Simulation summary

Q: What does PET-OMat-S (machine-learned potential) give for Pt3Mg3As4 (space group P-43m, no. 215)?
A: The formation energy is -0.31 eV/atom.

Task: estimate the MACE-MPA-0 (machine-learned potential) result for MgCd2PAs (space group P3m1) (+3.6% uniaxial strain along [11-20]).
Answer: E(ε) − E(0) 2.255 meV per atom and uniaxial stress σ (positive in tension) 0.923 GPa

Task: estimate the rev-vdW-DF2 result for 1T'-MoTe2.
Answer: average DOS within approximately ±0.4 eV of the Fermi level 0.372 states/eV per atom

Q: What does DFT-PBEsol give for AlGaN2 (space group R3m, no. 160) (remark: without LO-TO splitting)?
A: The highest Γ-point phonon frequency is 707 cm⁻¹.

Task: estimate the DFT-PBEsol result for NiCo2Fe (space group P4/mmm, no. 123).
Answer: magnetic moment per atom 1.58 μB per atom

Q: What does PET-MAD-S 1.6 (machine-learned potential) give for W4BO (space group I-4m2, no. 119)?
A: The mean atomic volume is 12.5 A^3/atom.

Task: estimate the DFT-PBEsol result for a nanosheet of Sb2Te3.
Answer: a-axis lattice constant 4.227 angstrom, mean nearest-neighbour distance 3.005 angstrom and separation of the outermost nuclei along the surface normal 7.333 angstrom

Task: estimate the PET-OMAD-S (machine-learned potential) result for AlBN2 (space group P-6m2, no. 187) (remark: doubtful: it includes the strain energy of another functional's geometry).
Answer: formation energy -0.45 eV/atom

Q: What does revPBE give for a sheet of TaSnSe4 (+1.2% biaxial strain in its plane)?
A: The vacuum work function is 5.11 eV.

Task: estimate the DFT-PBE result for PdTe2 (space group P-3m1, no. 164) (external pressure of 1.5 GPa).
Answer: relative change in volume ΔV/V0 -2.570 %

Task: estimate the RPBE result for Mn2SiWO7 (space group Cm, no. 8).
Answer: magnetic moment per atom 0.91 μB per atom

Task: estimate the SevenNet-l3i5 (machine-learned potential) result for zinc-blende GaSb (space group F-43m, no. 216).
Answer: mean atomic volume 29.3 A^3/atom

Q: What does DFT (LDA) give for cubic perovskite PbRbBr3 (external pressure of 2 GPa)?
A: The calculated minimum direct band gap is 1.256 eV.

Task: estimate the DFT (LDA) result for PbZrO3 (space group Pm-3m) (on the lattice of PbTiO3).
Answer: calculated minimum direct band gap 2.360 eV

Task: estimate the PET-MAD-S 1.6 (machine-learned potential) result for Hg5ZnP2BiAs (space group Amm2, no. 38).
Answer: formation energy 0.17 eV/atom

Task: estimate the DFT (r2SCAN) result for W2SeTe3 (space group P3m1, no. 156).
Answer: calculated minimum direct band gap 1.019 eV

Task: estimate the DFT (r2SCAN) result for NbTaTiC3 (space group I4mm, no. 107) (+1.6% (001) biaxial strain, out-of-plane dimension fixed).
Answer: average DOS within approximately ±0.2 eV of the Fermi level 0.328 states/eV per atom, E(ε) − E(0) 12.75 meV per atom and direction-averaged in-plane stress σip (positive for tension) 11.34 GPa

Task: estimate the DFT (r2SCAN) result for TiSi5C6 (space group P3m1, no. 156).
Answer: calculated band gap Eg 1.12 eV

Q: What does BLYP give for GaInN2 (space group P3m1, no. 156)?
A: The mean atomic volume is 14.7 A^3/atom.

Task: estimate the DFT (LDA) result for Ag3GdSi2 (space group P6/mmm, no. 191) (remark: doubtful).
Answer: average DOS within approximately ±0.2 eV of the Fermi level 0.756 states/eV per atom and electron spin polarization in an energy window around EF -47.44 %

Task: estimate the DFT (r2SCAN) result for In2LuLaO6 (space group I-42m, no. 121) (lattice parameters set to LaLuSc2O6 values).
Answer: calculated band gap Eg 3.14 eV

Q: What does DFT-PBE give for Al3AuLa (space group I4mm, no. 107) (lattice parameters set to LaCuAl3 values)?
A: The average DOS within approximately ±0.2 eV of the Fermi level is 0.252 states/eV per atom, the orientationally averaged unscreened plasma frequency is 4.106 eV, the bare in-plane plasma frequency ωp,ab is 4.219 eV, the ħω_p,c is 3.869 eV, the ρ × λ (directional average) is 21.80 10⁻¹⁶ Ω m² and the (ρλ)_ab is 21.30 10⁻¹⁶ Ω m².

Task: estimate the r²SCAN+rVV10 result for calcite-type GaBO3 (space group R-3c).
Answer: formation energy -2.40 eV/atom

Task: estimate the DFT (r2SCAN) result for Sc2PCl (space group Fmmm).
Answer: calculated band gap Eg 0.00 eV